Computed values

We ran r2SCAN on r2SCAN+rVV10 geometries on a C atom (bonded to H, 2 C and Ru, and to Ru of the surface) of intact adsorbed (benzene)(1,3-cyclohexadiene)ruthenium on Ru(0001)-p(2×2)-O (θ = 1/4, hcp sites) (coverage 0.99 per nm²) and found that its C Bader charge (ground state) is -0.23 e, its Q_Bader of C (final state, incl. core-hole charge) is -1.20 e and its number of electrons gained by the adsorbate on core-hole formation from Bader analysis, which overestimates the charge transfer is 0.51.
We ran r2SCAN on r2SCAN+rVV10 geometries on a C atom (in C5H9N2, which has no bond to the surface; bonded to 3 H and N; one of 2 alike) of reacted 1,3-dimethylimidazol-2-ylidene (turned into C5H9N2 (with H from the slab, with no bond to the surface)) on OH-terminated amorphous SiO2 (4.1 OH nm⁻²) (coverage 0.69 per nm²) (remark: one small patch, and a learned potential made the glass; the surface is metastable, as it has a lower form; other products may be lower) and found that its C Bader charge (ground state) is 0.34 e, its Q_Bader of C (final state, incl. core-hole charge) is -0.72 e, its number of electrons gained by the adsorbate on core-hole formation from Bader analysis, which overestimates the charge transfer is 0.07 and its CLS_max − CLS_min for C 1s over like atoms (initial state) is 0.20 eV.
We ran r2SCAN on r2SCAN+rVV10 geometries on a C atom (in C8H10O2Ru; bonded to 3 H and C; one of 2 alike) of reacted tricarbonyl(2,3-dimethylbutadiene)ruthenium (split into C8H10O2Ru (on Mo) and CO (on Mo)) on pristine molybdenum (110) substrate (coverage 0.89 per nm²) (remark: other products may be lower; the hole is probably overscreened in this small cell; a charge-transfer final state, so the main line may lie higher) and found that its Q_Bader of C (final state, incl. core-hole charge) is -1.11 e and its number of electrons gained by the adsorbate on core-hole formation from Bader analysis, which overestimates the charge transfer is 0.76.
When a C atom (in C5HF6O2, which has no bond to the surface; bonded to H and 2 C) of reacted hexafluoroacetylacetone (enol) (split into C5HF6O2 (with no bond to the surface) and H (on N)) on NH2/NH-terminated a-Si3N4 (4.3 NH2 nm⁻², 4.3 NH nm⁻²) (coverage 0.86 per nm²) is calculated with r2SCAN on r2SCAN+rVV10 geometries (remark: one small patch, and a learned potential made the glass; the surface is metastable, as it has a lower form; other products may be lower), the C Bader charge (ground state) is 0.01 e, the Q_Bader of C (final state, incl. core-hole charge) is -1.22 e and the number of electrons gained by the adsorbate on core-hole formation from Bader analysis, which overestimates the charge transfer is 0.09.
When the hydrogen–carbon complex (H_i–C_Al) in alpha-alumina (charge 0, atom: C with 1 H at 1.04 Å and 3 O at 1.45 Å, part of the defect) is calculated with r²SCAN, the net Bader charge on C in the ground state is 1.35 e.
We ran r2SCAN on r2SCAN+rVV10 geometries on a C atom (bonded to 3 H and N; one of 2 alike) of intact adsorbed HNMe2 on InGaZnO4 (amorphous, bare surface) (coverage 0.86 per nm²) (remark: one small patch, and a learned potential made the glass) and found that its C Bader charge (ground state) is 0.26 e, its Q_Bader of C (final state, incl. core-hole charge) is -0.81 e, its number of electrons gained by the adsorbate on core-hole formation from Bader analysis, which overestimates the charge transfer is 0.12 and its CLS_max − CLS_min for C 1s over like atoms (initial state) is 0.33 eV.
We ran r2SCAN on r2SCAN+rVV10 geometries on a C atom (bonded to H, 2 C and Hf; one of 5 alike) of intact adsorbed HfCp(NMe2)3 on clean Si(100)-p(2×2) with buckled dimers (coverage 0.85 per nm²) (remark: partly dissociated, with a bond stretched by over 18%; less sure, as electrons probably drifted into a level that the hole pulls down) and found that its Q_Bader of C (final state, incl. core-hole charge) is -1.30 e and its number of electrons gained by the adsorbate on core-hole formation from Bader analysis, which overestimates the charge transfer is 0.33.
When a C atom (bonded to H, 2 C and Ru; one of 4 alike) of intact adsorbed tricarbonyl(1,3-cyclohexadiene)ruthenium on TiN(100) (clean surface) (coverage 0.86 per nm²) is calculated with r2SCAN on r2SCAN+rVV10 geometries, the C Bader charge (ground state) is -0.10 e and the CLS_max − CLS_min for C 1s over like atoms (initial state) is 0.75 eV.
When a C atom (bonded to F, and to 3 Cu of the surface) of intact adsorbed CF on pristine copper (111) substrate (coverage 1.14 per nm²) is calculated with r2SCAN on r2SCAN+rVV10 geometries, the C Bader charge (ground state) is 0.18 e, the Q_Bader of C (final state, incl. core-hole charge) is -0.38 e and the number of electrons gained by the adsorbate on core-hole formation from Bader analysis, which overestimates the charge transfer is 1.30.
When a C atom (in CH3; bonded to 3 H, and to Ge of the surface) of reacted AlMe2Cl (split into CH3AlCl (on Ge) and CH3 (on Ge)) on clean Ge(100)-p(2×2) with buckled dimers (coverage 0.78 per nm²) is calculated with r2SCAN on r2SCAN+rVV10 geometries (remark: other products may be lower), the C Bader charge (ground state) is -0.30 e, the Q_Bader of C (final state, incl. core-hole charge) is -1.21 e and the number of electrons gained by the adsorbate on core-hole formation from Bader analysis, which overestimates the charge transfer is 0.45.
When a C atom (in CH3Al; bonded to 3 H and Al) of reacted AlMe3 (split into CH3Al (on F) and C2H6 (with no bond to the surface)) on fluorinated monoclinic HfO2(-111), with 18.3 F per nm² (coverage 0.76 per nm²) is calculated with r2SCAN on r2SCAN+rVV10 geometries (remark: the surface is metastable, as it has a lower form; other products may be lower), the C Bader charge (ground state) is -0.78 e, the Q_Bader of C (final state, incl. core-hole charge) is -1.40 e and the number of electrons gained by the adsorbate on core-hole formation from Bader analysis, which overestimates the charge transfer is 0.11.